crystal, system, method, remark, O K-edge absorption intensity at the top of peak 1 of 2 (as a cross section) [Mb], cross section at the 2nd of 2 maxima in the O K-edge NEXAFS [Mb]
amorphous InGaZnO4 (cooled at 3 K/ps), "O atom (neighbours Ga at 1.82 Å (which has 4 O), Zn at 1.89 Å (3 O), In at 2.23 Å (6 O); 2.67 Å from the defect) at an O vacancy (charge 0; the missing O was bonded to 1 Ga and 2 Zn; nearest metals Zn at 1.5 Å, Ga at 1.7 Å, Zn at 1.9 Å, Zn at 3.2 Å and Zn at 3.5 Å), 1 eV broadening, energy scale calibrated to ZnO's measured peak", r2SCAN with half a core hole, not checked against measurements; a learned potential made the glass, 1.28, 0.51